Simulation summary

Task: estimate the SevenNet-l3i5 (machine-learned potential) result for Ag2 Al1 B1 Se4 [No. 82].
Answer: E_form -0.35 eV per atom

Q: What does RPA@r²SCAN give for Li2 O6 Se1 Si1 [No. 146]?
A: The E_form is -1.92 eV per atom.

Task: estimate the DFT (LDA) result for As1 F1 O1 [No. 62] (remark: doubtful: it includes the strain energy of another functional's geometry).
Answer: E_form -1.75 eV per atom

Task: estimate the DFT-PBEsol result for C1 Sc2 Sn1 Y1 [No. 123].
Answer: E_form -0.80 eV per atom

Task: estimate the DFT (LDA) result for As1 Ga5 In1 Sb5 [No. 156] (remark: doubtful: it includes the strain energy of another functional's geometry).
Answer: E_form -0.14 eV per atom

Q: What does DFT-HSE06 give for B1 Cd1 Li1 N2 [No. 119]?
A: The E_form is -0.44 eV per atom.

Q: What does MACE-MPA-0 (machine-learned potential) give for Nb7 Sn1 [No. 139]?
A: The E_form is -0.05 eV per atom.

Task: estimate the SCAN+rVV10 result for As1 In1 Sn1 [No. 107].
Answer: E_form 0.13 eV per atom

Q: What does r²SCAN+rVV10+SOC give for Ag1 Au1 In4 La2 [No. 38]?
A: The E_form is -0.62 eV per atom.

Q: What does SOGGA give for Al1 Cu2 Ti1 [No. 225]?
A: The E_form is -0.32 eV per atom.

Task: estimate the PET-OMat-S+D3(BJ) (machine-learned potential) result for As7 Bi1 Se12 [No. 6].
Answer: E_form -0.12 eV per atom

Task: estimate the SOGGA11 result for CoCrF6 [R-3].
Answer: E_form -2.01 eV per atom

Q: What does DFT-HSE06 give for MgIr2CoC [P4/mmm]?
A: The E_form is -0.21 eV per atom.

Q: What does DFT-PBEsol give for Ag1 Ge1 Rh2 [No. 221]?
A: The E_form is -0.21 eV per atom.

Q: What does AM05 give for Ca2AgBiS4 [P2/m]?
A: The E_form is -1.17 eV per atom.

Task: estimate the DFT-HSE06 result for P4 S1 Y5 [No. 71].
Answer: E_form -2.00 eV per atom

Task: estimate the DFT-HSE06 result for S2 Se1 Y2 [No. 71] (remark: doubtful: it includes the strain energy of another functional's geometry).
Answer: E_form -2.28 eV per atom

Task: estimate the DFT-HSE06 result for ScBi3V2O9 [C2/m] (remark: doubtful: it includes the strain energy of another functional's geometry).
Answer: E_form -1.84 eV per atom

Task: estimate the DFT-HSE06 result for Ga2 Mg6 Ni1 [No. 189].
Answer: E_form -0.15 eV per atom

Task: estimate the rVV10 result for Ga2 Ge2 H12 N2 [No. 14].
Answer: E_form -0.05 eV per atom

Task: estimate the DFT-r2SCAN result for Co4 Ge1 [No. 15] (remark: doubtful).
Answer: E_form 0.05 eV per atom

Q: What does MS-B86bl give for Hf5 S3 Zr1 [No. 146]?
A: The E_form is -0.98 eV per atom.

Q: What does MACE-MPA-0+D3(BJ) (machine-learned potential) give for Au2CdSiSe4 [Pmn21]?
A: The E_form is -0.25 eV per atom.

Task: estimate the vdW-DF2 result for F6 Sn1 Sr1 [No. 166].
Answer: E_form -3.24 eV per atom

Task: estimate the DFT-r2SCAN result for Al3 Rh4 Sc1 [No. 166].
Answer: E_form -1.16 eV per atom

Q: What does DFT-PBEsol give for Ga4 O7 Sn1 [No. 7]?
A: The E_form is -1.71 eV per atom.

Task: estimate the PET-OMat-S (machine-learned potential) result for Ca1 Hf1 N2 [No. 74] (P1̄ atomic arrangement).
Answer: E_form -1.50 eV per atom

Q: What does DFT-r2SCAN give for Li2 S3 U1 [No. 12] (remark: doubtful: it includes the strain energy of another functional's geometry)?
A: The E_form is -1.67 eV per atom.

Q: What does WC give for Cs2 Mg1 Se4 Sn1 [No. 121]?
A: The E_form is -0.99 eV per atom.

Q: What does DFT-r2SCAN give for Ir2ZnAl [P42/mmc]?
A: The E_form is -0.68 eV per atom.

Q: What does DFT-PBEsol give for Br1 Cl1 Cu1 O2 Pb2 [No. 107]?
A: The E_form is -0.99 eV per atom.

Q: What does DFT-HSE06 give for Sc2SnN3 [P-3m1] (remark: doubtful: it includes the strain energy of another functional's geometry)?
A: The E_form is -1.09 eV per atom.